hexagonal NbTa$_2$N$_3$ [P$\bar{6}$2m, No. 189] ((0001) in-plane biaxial strain of -1.5%) was studied in PBE, where its strain perpendicular to the (0001) plane equals 0.547 %.
GaAl2P3 [P3m1] (-0.8% biaxial strain in the (0001) plane) was studied in LDA, where its strain perpendicular to the (0001) plane equals 0.434 %.
hexagonal MnTa$_4$S$_8$ [P6$_3$/mmc, No. 194] ((0001) in-plane biaxial strain of +1.2%) was studied in PBE, where its strain perpendicular to the (0001) plane equals -0.492 %.
InGaSSe [P-6m2] (+0.75% biaxial strain in the (0001) plane) was studied in PBE+D3(BJ), where its strain perpendicular to the (0001) plane equals -0.544 %.
trigonal GePbCSn [P3m1, No. 156] ((0001) in-plane biaxial strain of -1.5%) was studied in PBEsol, where its strain perpendicular to the (0001) plane equals 0.794 %.
Within rev-vdW-DF2, hexagonal VSeTe [P$\bar{6}$m2, No. 187] ((0001) in-plane biaxial strain of -2.4%) is found to have a strain perpendicular to the (0001) plane of 2.520 %.
rhombohedral Fe$_3$Y [R$\bar{3}$m, No. 166] ((0001) in-plane biaxial strain of +0.8%) was studied in PBE, where its strain perpendicular to the (0001) plane equals -0.504 %.
Within PBE, rhombohedral nickel monoaluminide [R$\bar{3}$m, No. 166] ((0001) in-plane biaxial strain of +0.8%) is found to have a strain perpendicular to the (0001) plane of -0.407 %.
Ga3Sb2As [P3m1] (-0.75% biaxial strain in the (0001) plane) was studied in PBEsol, where its strain perpendicular to the (0001) plane equals 0.387 %.
HfVSe4 [P-3m1] (-2% biaxial strain in the (0001) plane) was studied in PBE+D3(BJ), where its strain perpendicular to the (0001) plane equals 1.138 %.
Within PBE, hexagonal GaAl$_2$Cr$_6$MgAs$_3$ [P$\bar{6}$m2, No. 187] ((0001) in-plane biaxial strain of -0.5%) is found to have a strain perpendicular to the (0001) plane of 0.210 %.
trigonal NiPtFe [P3m1, No. 156] ((0001) in-plane biaxial strain of -1%) was studied in PBEsol, where its strain perpendicular to the (0001) plane equals 0.681 %.
Within PBEsol, trigonal LuYLa$_2$O$_6$ [P3m1, No. 156] ((0001) in-plane biaxial strain of -2.25%) is found to have a strain perpendicular to the (0001) plane of 2.620 %.
delta′-niobium mononitride [P6$_3$/mmc, No. 194] ((0001) in-plane biaxial strain of +1.6%) was studied in PBE, where its strain perpendicular to the (0001) plane equals -0.789 %.
rhombohedral W$_2$Ta$_3$C$_5$ [R$\bar{3}$m, No. 166] ((0001) in-plane biaxial strain of +1.5%) was studied in r²SCAN, where its strain perpendicular to the (0001) plane equals -1.116 %.
Within PBEsol, trigonal ordered Si$_{0.5}$Ge$_{0.5}$ [P3m1, No. 156] ((0001) in-plane biaxial strain of +1.2%) is found to have a strain perpendicular to the (0001) plane of -0.487 %.